bond cleavage in gaseous PF4⁻ yielding PF3⁻ and a neutral F atom by ωB97M-V//ωB97X-D3(BJ) (remark: not checked against measurements) => dissociation energy D_0 5.79 eV
fragmentation of gaseous TeCl(NCO)⁺ to Te(NCO)⁺ and a neutral Cl atom by ωB97M-V//ωB97X-D3(BJ) (remark: not checked against measurements) => dissociation energy D_0 2.61 eV
gas-phase dissociation iPrNH2⁺ → CH3CH(CH2)NH2 + H⁺, parent molecule: isopropylamine by ωB97M-V//ωB97X-D3(BJ) (remark: not checked against measurements) => dissociation energy D_0 9.16 eV
the gas-phase dissociation tBu-dad⁻ → (CH3)2CNCHCHNC(CH3)3⁻ + CH3, parent molecule: 1,4-di-tert-butyl-1,4-diazabutadiene by ωB97M-V//ωB97X-D3(BJ) (remark: not checked against measurements) => dissociation energy D_0 1.86 eV
gas-phase dissociation SiH2(OiPr)⁺ → SiH2⁺ + OiPr by ωB97M-V//ωB97X-D3(BJ) (remark: not checked against measurements) => dissociation energy D_0 6.01 eV
bond cleavage in gaseous Ge(O)H2⁻ yielding Ge(O)H⁻ and a neutral H atom by ωB97M-V//ωB97X-D3(BJ) (remark: not checked against measurements) => dissociation energy D_0 1.76 eV
the gas-phase dissociation OSiMe3⁺ (rearranged) → SiMe3⁺ + O, parent molecule: trimethylsiloxyl radical by ωB97M-V//ωB97X-D3(BJ) (remark: not checked against measurements) => dissociation energy D_0 5.16 eV
reaction BeF⁺(g) → Be⁺(g) + F(g) by ωB97M-V//ωB97X-D3(BJ) (remark: not checked against measurements; unsure, as CCSD(T) disagrees) => dissociation energy D_0 5.79 eV
loss of F⁺ from gas-phase BeF2⁺ leaving neutral BeF by ωB97M-V//ωB97X-D3(BJ) (remark: not checked against measurements; unsure, as CCSD(T) disagrees) => dissociation energy D_0 9.87 eV
gas-phase dissociation NHSiMe3⁺ (rearranged) → (CH3)3SiN + H⁺, parent molecule: trimethylsilylaminyl radical by ωB97M-V//ωB97X-D3(BJ) (remark: not checked against measurements) => dissociation energy D_0 11.93 eV
the gas-phase dissociation GeHMe3⁺ → GeMe3⁺ + H by ωB97M-V//ωB97X-D3(BJ) (remark: not checked against measurements) => dissociation energy D_0 0.58 eV
gas-phase dissociation Ir(MeCp)(CO)⁻ → Ir(MeCp)⁻ + CO by ωB97M-V//ωB97X-D3(BJ) (remark: not checked against measurements) => dissociation energy D_0 3.23 eV
the gas-phase dissociation ZnMe(OAc)⁺ → Zn(OAc)⁺ + CH3 by ωB97M-V//ωB97X-D3(BJ) (remark: not checked against measurements) => dissociation energy D_0 1.50 eV
the gas-phase dissociation MoCl3(OMe)⁻ → MoCl2(OMe)⁻ + Cl by ωB97M-V//ωB97X-D3(BJ) (remark: not checked against measurements) => dissociation energy D_0 4.08 eV
the gas-phase dissociation TiClBr3⁺ → TiClBr2 + Br⁺ by ωB97M-V//ωB97X-D3(BJ) (remark: not checked against measurements; unsure, as CCSD(T) disagrees) => dissociation energy D_0 4.17 eV
gas-phase dissociation SiF3(OiPr)⁻ → SiF3⁻ + OiPr by ωB97M-V//ωB97X-D3(BJ) (remark: not checked against measurements; the ion is at best metastable; a dipole-bound anion wouldn't show in this basis) => dissociation energy D_0 2.23 eV